{"compound": "orthorhombic TaW3Se8", "space_group": "Pmm2", "method": "r2SCAN meta-GGA", "remark": "doubtful", "density of states within about 0.4 eV of the Fermi level [states/eV per atom]": 0.242}
{"compound": "orthorhombic Ti3VSi8", "space_group": "Amm2", "system": "(001) plane strained biaxially by -2.4%", "method": "RPBE", "density of states within about 0.4 eV of the Fermi level [states/eV per atom]": 0.370}
{"compound": "tetragonal W3MoGeSi7", "space_group": "I4mm", "method": "DFT (PBE)", "density of states within about 0.4 eV of the Fermi level [states/eV per atom]": 0.156}
{"compound": "Ru7B3", "space_group": "P63mc", "system": "+2% biaxial strain in the (10-10) plane", "method": "WC", "density of states within about 0.4 eV of the Fermi level [states/eV per atom]": 0.916}